Calculated properties

Within r²SCAN shifted to the HSE06 gap, CsKC4N6 (C2/c) is found to have an optical absorption edge at 1 μm⁻¹ (direct transitions only) of 6.19 eV, a computed absorption onset relative to the band gap of 0.57 eV, an optical absorption edge at 10 μm⁻¹ (direct transitions only) of 6.49 eV, a linear absorption coefficient (direct transitions, 589 nm) of 0.00 per μm and a η_max of an ideal 0.5 μm thick solar cell (direct transitions only) of 0.0 %.
Co3IrSb12 (R-3) was studied in r²SCAN, where its average QTAIM atomic volume of Co equals 13.8 Å3, its average QTAIM atomic volume of Ir equals 22.4 Å3 and its average QTAIM atomic volume of Sb equals 26.2 Å3.
Within r²SCAN, BeCr2Se4 (Fd-3m) is found to have an electron density-of-states effective mass of 1.7 m_0, a CB effective density of states at 300 K of 5.4e+19 cm^-3, a gap to the next-higher conduction band in the same spin channel of 0.07 eV, an effective mass (holes) of 1.2 m_0, a density of states effective mass of holes of 2.1 m_0 and an effective valence band density of states (300 K) of 7.5e+19 cm^-3.
Within r²SCAN, Al4C5Zr2 (R-3m) is found to have a formation energy per atom of -0.50 eV atom⁻¹.